RPBE + harmonic transition-state theory on rescaled r2SCAN geometries and vibrations run on tetragonal titanium trialuminide (TiAl3) (I4/mmm, no. 139), migration of the iodine interstitial, minimum-energy state with I replacing and expelling an Al atom, fastest crystallographic direction, almost isotropic (remark: not checked against measurements; the lowest interstitial has a host atom off its site, which may take a high barrier to reach; a lower, broken-up form of the interstitial isn't counted; the small cell strains the saddle, raising its energy; one saddle of the network is mostly a move of host atoms, with an assumed prefactor; a lower path may have been missed; most of the impurity would be trapped at vacancies, so a measured diffusivity would be lower; reaching this path from the most stable site may cost more) finished: common logarithm of the diffusion constant in m² s⁻¹ at 100 °C = -35.3, common logarithm of the diffusion constant in m² s⁻¹ at 400 °C = -22.6, common logarithm of the diffusion constant in m² s⁻¹ at 800 °C = -16.7, Arrhenius activation energy E_a of diffusion at 400 °C = 2.11 eV, log10 of the diffusion pre-exponential factor D_0 (m²/s) at 400 °C = -6.8
r2SCAN on r2SCAN+rVV10 geometries run on amorphous SiBCN with 8 at.% H (Si28B24N54C8H10 model), reaction Si-N + CH3OH → Si-OCH3 + H-N of one molecule with one Si-N bond, averaged over 3 representative bonds (remark: the same calculation in r2SCAN+rVV10 missed its lab check on reaction energies; the glass is a bond-switching model; this glass's gap and easiest reactions may be those of defects; many such bonds gave no path; at some sites the attacked bond doesn't fully break) finished: Δ_rE relative to the infinitely separated molecule and glass, negative if exoergic = 2.07 eV
r2SCAN+rVV10 run on freestanding anatase (I41/amd) TiO2 (101) slab with 6 cation layers, (2×1) slab cell, clean, 1 Al-for-Ti and 1 F-for-O substitutions per 39 Å² surface unit cell, dopants at the slab centre (remark: not checked against measurements) finished: minimum separation d_min between aluminum and fluorine atoms = 1.88 angstrom, mean bond-vector change far from the dopant atoms = 0.01 angstrom
r²SCAN run on an O vacancy holding one H in amorphous In-Sb oxide (In:Sb = 5:1), charge -1, with H bonded to In at 1.83 Å, In at 2.11 Å, and 2.55 Å from the nearest O (remark: a learned potential made the glass; this method's wavenumbers just missed their lab check) finished: highest H vibrational frequency in the harmonic approximation = 1486 cm^-1, Q_B(H) = -0.46 e
rev-vdW-DF2 run on gaseous AlC8H20NO, the monomer of Al2(C6H14NO)2(Me)4 (C6H14NO has SMILES CC(C)N([O-])C(C)C), from the crystal with space group P-1, 1 formula unit per primitive cell finished: electric dipole moment = 2.81 D, smallest harmonic vibrational wavenumber ν̃_min = 40 cm^-1
r2SCAN-D4//ωB97X-D3(BJ) run on gas-phase dissociative ionization e⁻ + AlCl2(iPr-amd) → AlCl(iPr-amd) + Cl⁺ + 2 e⁻, iPr-amd: N,N'-diisopropylacetamidinato (remark: not checked against measurements) finished: thermochemical reaction threshold ΔE(0 K) = 18.32 eV
r²SCAN run on 4H-carborundum (P63mc, no. 186), vacancy-phosphorus pair (V_Si–P_Si), hk configuration on the Si sublattice, M = 3 μB (q = 0) and 2 μB (q = -1), metastable geometry in the -1 charge state (remark: the spin is unsure; such values missed their lab check) finished: relaxation energy in charge state 0, from the equilibrium geometry of charge state -1 = 0.26 eV, Huang-Rhys parameter for charge state 0, from the relaxed geometry of charge state -1 = 3.7, effective phonon energy ħΩ in charge state 0, along the 0/-1 configuration coordinate = 59 meV, relaxation energy in charge state -1, from the equilibrium geometry of charge state 0 = 0.26 eV, Huang-Rhys parameter for charge state -1, from the relaxed geometry of charge state 0 = 3.6, effective phonon energy ħΩ in charge state -1, along the 0/-1 configuration coordinate = 61 meV
HSE run on β-trisilicon tetranitride, oxygen-phosphorus pair (O_i–P_Si), N↑ − N↓ equivalent to 1 μB at q = -2 and 0 μB at q = -3, higher-lying local minimum at q = -2 (remark: it has rearranged away from the named sites; one charge is never the lowest (negative U)) finished: mass-weighted displacement ΔQ between charge states -2 and -3 = 1.78 amu^½ Å, maximum atomic displacement between charge states -2 and -3 = 0.28 angstrom
rev-vdW-DF2 run on cyclo[CCHCHCHCH]* on Si/Ti-terminated Ti5Si3(0001) (remark: the program warned about an electronic state) finished: Bader charge on the adsorbate (net) = -1.20 e, ΔΦ (after minus before adsorption) at one adsorbate per 1.44 nm² = -0.37 eV, highest harmonic vibrational frequency of the adsorbate = 3147 cm^-1
RPBE ΔSCF on r2SCAN+rVV10 geometries run on adsorbate-free W (110) facet, O atom (bonded to C, and to W of the surface; one of 2 alike) of intact adsorbed tricarbonyl(1,3-cyclohexadiene)ruthenium, areal coverage of 0.88 per square nanometer (remark: not checked against measurements; partly dissociated, with a bond stretched by over 18%) finished: core-level O 1s binding-energy shift (relative to O bonded to C in gaseous Ru(chd)(CO)3, after adding the adsorbate-free surface's work function) = -3.53 eV
DD-PBE0 on r2SCAN geometries run on an extra V atom in amorphous Si3N4, charge 0, mean over cells' lowest sites (remark: not checked against measurements; a learned potential made the glass; the guest binds to a flaw of the glass in some cells) finished: solution energy relative to a free V atom = -3.91 eV
r2SCAN+rVV10 run on bare Ru(0001), band of the bend of CH bonded to two C and Ru (mixed with the C-C stretch of CH bonded to two C and Ru; C-C stretch of CH bonded to two C; the 4th highest in wavenumber of 6 such; 2 modes per cell) at the reacting site before the step C5H5* + H* → CpH (earlier: CpH dissociates at a bond to H), 1.0 nm² cell (remark: such values missed their lab check in r2SCAN+rVV10) finished: intensity-weighted mean harmonic frequency = 956 cm^-1, harmonic frequency with H replaced by D = 743 cm^-1
r2SCAN on HSE06 geometries run on rutile tin(IV) oxide (P42/mnm, no. 136), indium-fluorine pair (In_Sn–F_O), charge +1, spin 1/2, about Cs symmetry, nucleus: Sn with 5 O at 2.00 to 2.06 Å and 1 F at 2.17 Å, 3.91 Å from the atom with the most spin finished: N↑ − N↓ in the atom's Voronoi cell = -0.001 electrons
ωB97M-V/SMD//B3LYP-D4 run on F⁻-induced Ga–O bond scission in the Ga2O3 model cluster GaF2(H2O)-OGa(OH)2(H2O) in water, 3 extra explicit H2O, [etchant] = 1 M, incoming ligand coordinates to the metal first (remark: this method missed its lab check; includes the metal's uptake of water; the metal may hold too few waters; forms with a further bridge, which can be much lower, were left out) finished: free energy of the pre-reaction complex with respect to the isolated reactants at 25 °C = -24.6 kJ mol⁻¹, relative Gibbs energy ΔG of the intermediate (bond uncleaved, incoming non-water group bound to the metal, 25 °C, separated reactants as zero) = -41.2 kJ mol⁻¹, product-complex free energy at 25 °C, referenced to the free reactants = -30.2 kJ mol⁻¹
HSE run on near-interface Pt–H complex (Pt on the Si site) in SiO2/Si(001), 3.6 Å from interface 1 on the Si side (remark: one site in one model; this method missed its lab check) finished: Fermi contact coupling of 195Pt at the atom carrying the most spin, charge state -2 = -184.3 MHz
r2SCAN on r2SCAN+rVV10 geometries run on bare GaAs (110) substrate, surface As atom (bonded to 2 Ga, and to O of the adsorbate; 1.2 Å above the adsorbate-free surface's top heavy atom) beside intact adsorbed O2, areal coverage of 0.74 per square nanometer (remark: a bond of the surface opens) finished: ground-state Bader charge of As = 0.19 e, atoms-in-molecules (AIM) charge on As with the core vacancy present and its charge counted = 0.17 e